First-principles data

| crystal | symmetry | method | D(E) averaged from about 0.2 eV below to about 0.2 eV above E$_F$ [states/eV per atom] |
|---|---|---|---|
| HfAuAl | P6$_3$/mmc | HSEsol | 0.447 |